First-principles data

- tetragonal AgMnNbO₄ [P4₁22, tetragonal]: PBE+U lattice constant a 6.611 angstrom, unit cell dimension c 8.724 angstrom
- SnGeS2Se2, sheet: GGA-PBEsol lattice constant a 3.606 angstrom, lattice parameter b 6.258 angstrom, mean nearest-neighbour (NN) spacing 2.505 angstrom, thickness between the outermost atoms 3.012 angstrom
- Ba2TiNbO6 [P4/mmm], at 5 GPa: GGA-PBEsol lattice constant a 3.993 angstrom, unit cell dimension c 7.969 angstrom, crystal density 6.684 g/cm^3, mean nearest-neighbour (NN) spacing 2.146 angstrom, shortest Ti–neighbor distance in the first coordination shell 1.982 angstrom, longest Ti–X distance (X = first-shell neighbor) 1.996 angstrom
- AuB3P3 [Pm]: GGA-PBE lattice constant a 5.653 angstrom, lattice parameter b 4.156 angstrom, unit cell dimension c 5.688 angstrom, crystal density 4.612 g/cm^3, mean nearest-neighbour (NN) spacing 1.854 angstrom, conventional unit cell angle β 119.7 °
- hexagonal ClNbP [P6̄m2, hexagonal]: PBE+D3(BJ) lattice constant a 3.126 angstrom, unit cell dimension c 12.72 angstrom, crystal density 4.915 g/cm^3, mean nearest-neighbour (NN) spacing 2.529 angstrom
- monoclinic AlAs₂Ga₅P₄ [Cm, monoclinic], -4.5% biaxial strain in the (100) plane: GGA-PBEsol lattice constant a 17.59 angstrom, lattice parameter b 3.724 angstrom, unit cell dimension c 7.452 angstrom, crystal density 4.519 g/cm^3, mean nearest-neighbour (NN) spacing 2.334 angstrom, shortest As–neighbor distance in the first coordination shell 2.391 angstrom
- tetragonal NbO₆Sr₂Zr [P4/mmm, tetragonal], at 6 GPa: GGA-PBEsol lattice constant a 4.031 angstrom, unit cell dimension c 8.078 angstrom, crystal density 5.762 g/cm^3, mean nearest-neighbour (NN) spacing 2.171 angstrom, shortest Zr–neighbor distance in the first coordination shell 2.015 angstrom, longest Zr–X distance (X = first-shell neighbor) 2.060 angstrom
- trigonal Li₁₃Sn₅ [P3̄m1, trigonal], +1.6% uniaxial strain along [1-100]: r²SCAN lattice constant a 4.737 angstrom, unit cell dimension c 17.05 angstrom, crystal density 3.465 g/cm^3, mean nearest-neighbour (NN) spacing 2.801 angstrom, shortest Li–neighbor distance in the first coordination shell 2.765 angstrom, longest Li–X distance (X = first-shell neighbor) 3.443 angstrom [experimental value: unstrained Li13Sn5 (P-3m1): density 3.46 g/cm³; unstrained Li13Sn5 (trigonal, P-3m1): a = 4.7, c = 17.12 Å]
- rhombohedral CrF₃ [R3̄c, rhombohedral]: GGA-PBE lattice constant a 5.045 angstrom, unit cell dimension c 13.36 angstrom, crystal density 3.689 g/cm^3, mean nearest-neighbour (NN) spacing 1.931 angstrom [experimental value: a = 4.989, c = 13.219 Å (VF3 type), density 3.8 g/cm³ (rhombohedral)]
- trigonal Pt₂S₃Se₃Sn [P3m1, trigonal], +0.75% uniaxial strain along [11-20]: r2SCAN+D3(BJ) lattice constant a 3.667 angstrom, unit cell dimension c 16.38 angstrom, crystal density 7.297 g/cm^3, mean nearest-neighbour (NN) spacing 2.508 angstrom, shortest Sn–neighbor distance in the first coordination shell 2.665 angstrom, longest Sn–X distance (X = first-shell neighbor) 2.675 angstrom
- orthorhombic ordered Ta₀.₅Nb₀.₅P [Imm2, orthorhombic], -0.8% biaxial strain in the (001) plane: GGA-PBE lattice constant a 3.305 angstrom, lattice parameter b 3.320 angstrom, unit cell dimension c 11.52 angstrom, crystal density 8.823 g/cm^3, mean nearest-neighbour (NN) spacing 2.532 angstrom, shortest P–neighbor distance in the first coordination shell 2.532 angstrom
- TaNb2C3 [R32], +1.5% uniaxial strain along [0001]: GGA-PBEsol lattice constant a 5.225 angstrom, unit cell dimension c 8.707 angstrom, crystal density 9.747 g/cm^3, mean nearest-neighbour (NN) spacing 2.263 angstrom, shortest Nb–neighbor distance in the first coordination shell 2.263 angstrom, longest Nb–X distance (X = first-shell neighbor) 2.274 angstrom